Calculated properties

r2SCAN meta-GGA run on hexagonal Zr6CoBi2 (space group P-62m) finished: crystal density = 8.57 g/cc, signed distance to the hull of all other phases (positive above) = -42 meV per atom, atomization energy per atom = 5.22 eV atom⁻¹, DOS at E_F = 0.66 per eV per atom
HSE06 hybrid DFT run on triclinic C3N2S6 (space group P1) finished: calculated band gap E_g = 1.39 eV
DFT (PBE) run on triclinic Fe2Hf3Ta2O13 (space group P1) finished: maximum on-site magnetic moment = 3.18 μ_B, J_s = 0.00 T, FM stabilisation energy against the most favourable competing order = -40 meV per magnetic atom
HSE06 hybrid DFT run on monoclinic PdTeBr8 (space group C2/m) finished: calculated direct band gap = 1.57 eV
vdW-DF-cx run on PdTe2 (space group P-3m1) finished: crystal density = 8.29 g/cc, signed distance to the hull of all other phases (positive above) = -45 meV per atom, DOS at E_F = 0.50 per eV per atom [expt.: density 8.29 g/cm³ (CdI2 type, polycrystal)]
r²SCAN+rVV10 run on monoclinic Sr3Ga2P4 (space group C2/c) finished: magnetic moment per atom = 0.00 μB per atom
HSE06 hybrid DFT run on tetragonal Cs2SrSnI6 (space group P4/mmm) finished: calculated band gap E_g = 2.03 eV
PBEsol+DMFT at 600 K with a fixed double counting, paramagnetic run on tetragonal V5Sb4 (space group I4/m), double counting: fixed, kelvin: 600 finished: band gap of the paramagnetic state from DMFT = 0.0 eV, effective mass enhancement from dynamical mean-field theory = 1.8, DMFT Sommerfeld coefficient C_el/T per formula unit = 36.1 mJ/(mol K²), largest screened local moment along one axis from paramagnetic DMFT = 0.7 μ_B, largest equal-time local moment along one axis in DMFT = 2.13 μ_B
r²SCAN+rVV10 run on orthorhombic Cs2SrICl3 (space group Pbcm) finished: magnetic moment per atom = 0.00 μB per atom
r2SCAN meta-GGA run on tetragonal Rb3Pd2H3 (space group I4/mmm) finished: crystal density = 4.27 g/cc, signed distance to the hull of all other phases (positive above) = 31 meV per atom, atomization energy per atom = 2.43 eV atom⁻¹
r2SCAN meta-GGA run on Sc6NiTe2 (space group P-62m) (remark: the magnetic order is undecided) finished: maximum on-site magnetic moment = 0.06 μ_B, J_s = 0.04 T, magnitude of the spin polarisation of the Fermi-level density of states = 19 %, FM stabilisation energy against the most favourable competing order = 1 meV per magnetic atom
r²SCAN linear response run on tetragonal SrVHO2 (space group P4/mmm), transition: Néel finished: paramagnetic Curie temperature θ_p from linear-response theory = -697 K, linear-response magnon bandwidth W = 223 meV, spin-wave velocity (linear response) = 89.1 km/s